Simulation summary

compound  system  functional  remark  result
the gas-phase reaction La(iPr-fmd)3 + H2O → La(OH)(iPr-fmd)2 + HiPr-fmd  iPr-fmd: N,N'-diisopropylformamidinato  ωB97M(2)//PBE0-D3(BJ)  not checked against measurements; the saddle lies below the separated products; the reactants first form a complex; the barrier from the reactants' complex may be much higher  one-step enthalpic barrier at 298 K, measured from the isolated reactants -56.2 kJ/mol
vapor-phase conversion of Pt(CH₂CHCH₂)₂ into PtH₂(CH₂CHCH₂)₂ via H₂ oxidative addition  -  PBE0-D3(BJ)//ωB97X-D3(BJ)  the same calculation in ωB97M-V missed its lab check on activation energies  singlet TS enthalpy relative to isolated reactants (T = 298 K) 68.7 kJ/mol
the gas-phase protolysis Al(C2H5)3 + HCl → Al(C2H5)2Cl + C2H6  -  ωB97M-V//ωB97X-D3(BJ)  this method missed its lab check on activation energies  singlet TS enthalpy relative to isolated reactants (T = 298 K) -9.1 kJ/mol
silylation channel of the gas-phase VOCl₃ + Si₂H₆ reaction leading to VO(SiH₃)Cl₂ + SiH₃Cl  -  r²SCAN-D4//ωB97X-D3(BJ)  not checked against measurements  singlet TS enthalpy relative to isolated reactants (T = 298 K) 148.9 kJ/mol
the gas-phase oxidative addition Pt(CH3)2(cod) + HI → PtH(CH3)2(cod)I  cod: 1,5-cyclooctadiene  PW6B95-D3(BJ)//ωB97X-D3(BJ)  the same calculation in ωB97M-V missed its lab check on activation energies  singlet TS enthalpy relative to isolated reactants (T = 298 K) 40.3 kJ/mol
the gas-phase reaction CH3C(CH2)NC(CH3)NCCH2 → CH3C(CH2)NCCH2 + CH2CNH  -  PBE0-D3(BJ)  the same calculation in ωB97M-V missed its lab check on main-group barriers  ΔH‡_298 (single step) 232.7 kJ/mol; ΔS‡(298 K, 1 bar), single step 17 J/(mol K)
H + RuCl₄ → HCl + RuCl₃ (abstraction, gas phase)  -  CCSD(T)//ωB97X-D3(BJ)  the same calculation in ωB97M-V missed its lab check on activation energies; a ground state's spin is unsure; a far lower saddle may exist; its basis overbinds saddles with such heavy atoms, so the barrier is probably too low  activation enthalpy ΔH‡ at 298 K (quartet pathway, relative to isolated reactants) -175.3 kJ/mol
the gas-phase reaction SiH3Me → SiHMe + H2  -  CCSD(T)//PBE0-D3(BJ)  the same calculation in ωB97M-V missed its lab check  ΔH^‡(298 K), single step 257.4 kJ/mol
gas-phase reaction Ga(iPr-amd) + H2O → Ga(OH) + HiPr-amd  iPr-amd: N,N'-diisopropylacetamidinato  PBE0-D3(BJ)  not checked against measurements; the saddle lies below the separated products; the reactants first form a complex; the barrier from the reactants' complex may be much higher  one-step enthalpic barrier at 298 K, measured from the isolated reactants -23.1 kJ/mol; activation entropy at 298 K and 1 bar for a single step, relative to separated reactants -178 J/(mol K)
gas-phase reaction BBr₃ + N₂H₄ → BBr₂NHNH₂ + HBr  -  PW6B95-D3(BJ)//ωB97X-D3(BJ)  the same calculation in ωB97M-V missed its lab check on activation energies  singlet TS enthalpy relative to isolated reactants (T = 298 K) -15.7 kJ/mol
gas-phase reaction Ti(vinyl)(OMe)3 → TiH(OMe)3 + C2H2  -  ωB97M(2)//PBE0-D3(BJ)  not checked against measurements  ΔH^‡(298 K), single step 200.3 kJ/mol
the gas-phase reaction InH2(OEt) → InH + EtOH  -  PBE0-D3(BJ)  not checked against measurements  ΔH^‡(298 K), single step 169.9 kJ/mol; one-step activation entropy at 298 K and 1 bar 1 J/(mol K)